Formula, Symmetry, Case, Method, Remark, Result
substitutional N on the O site in amorphous Ga-Zn-O (Ga:Zn = 1:2), -, "at an O site originally bonded to Zn at 1.90 Å, Zn at 1.92 Å, Zn at 1.95 Å, Zn at 2.04 Å", r²SCAN, "a learned potential made the glass; not checked against measurements, and a related check on crystals missed; one site in one model", trap level Et − Ev (+1/-1) 0.57 eV
"W native oxide, modeled as a-WO3 with 4.1 OH/nm²", -, "reaction MoOCl4 → MoOCl3* + Cl*, 1.46 nm² cell, gas at 10 Pa", transition-state theory on optB88-vdW//r²SCAN+rVV10, "r2SCAN+rVV10 missed its lab check on sticking probabilities; one patch of a glass that a learned potential made; the product can fall back, so it assumes a further step that takes 1 s; with estimated vibrations", "log10 of the site-normalised net rate (s⁻¹) at 150 °C, parallel reactions not considered -0.4; log10 of the site-normalised net rate (s⁻¹) at 250 °C, parallel reactions not considered -3.0; log10 of the site-normalised net rate (s⁻¹) at 350 °C, parallel reactions not considered -4.8; log10 of the site-normalised net rate (s⁻¹) at 450 °C, parallel reactions not considered -6.1"
AlRh, #221, "freestanding (110) thin film (t = 1.05 nm), 5 atomic layers, with 8 H atoms/nm² adsorbed in an ordered layer on the top face, 300 K, current along [001]", RPBE on rescaled r²SCAN geometries, not checked against measurements, ballistic Landauer conductance per unit width at μ − EF = -0.2 eV 8.49 G₀/nm; ballistic Landauer conductance per unit width at μ − EF = -0.1 eV 8.00 G₀/nm; ballistic Landauer conductance per unit width at μ − EF = +0.1 eV 7.13 G₀/nm; ballistic Landauer conductance per unit width at μ − EF = +0.2 eV 7.22 G₀/nm
Co(0001) with its terrace covered by 1.2 Cl per nm², -, "etch step *CoCl2 + *Cl → CoCl3(g) (the Co is an adatom, and takes Cl from the terrace), 0.84 nm² cell", rev-vdW-DF2//r²SCAN+rVV10, not checked against measurements; the open-shell product is less sure, reaction energy with the separated products as the final state 4.33 eV; E_des(product) 3.99 eV
Cu3Ba2P4, #72, "r2SCAN structure, axes c < a < b", r²SCAN, -, "specific Sharvin conductance, (111) plane 0.267 ×10¹⁵ S/m²"
amorphous indium gallium zinc oxide with an atomic ratio of In:Ga:Zn = 2:2:1, -, "Ga atom (bonded to 4 O at 1.79 to 1.99 Å), defect-free, quenched sample 7", HSE06 on r²SCAN geometries, such values missed their lab check; a learned potential made the glass, C_Q (e²qQ/h) of ⁷¹Ga 31.7 MHz
isolated neutral Mg–Au atom pair, -, "lowest electronic state found, classical scattering by the repulsive part of the potential, by centre-of-mass energy", scalar-relativistic MP2, not checked against measurements, momentum-transfer cross section at 100 eV 3.97 Å²; momentum-transfer cross section at 300 eV 2.40 Å²
amorphous HfO2 with 6.7 OH per nm², -, "reaction Hthd → thd* + H* (by O-H scission; Hthd = 2,2,6,6-tetramethyl-3,5-heptanedione (enol)), 2.39 nm² cell", rev-vdW-DF2//r²SCAN+rVV10, not checked against measurements; one patch of a glass that a learned potential made; other bonds change too, "final-state energy with products adsorbed, relative to reactants at infinite separation -1.44 eV"